Computed values

Ba3MgZn2Cu6 [C2/m] by DFT (LDA) => E_mix (ref. BaMgCu2 and BaZnCu2, both R-3m) 6.773 meV/atom
Ba3Mg2ZnCu6 [C2/m] by r2SCAN+SOC (remark: doubtful: it includes the strain energy of another functional's geometry) => E_mix (ref. BaMgCu2 and BaZnCu2, both R-3m) 3.407 meV/atom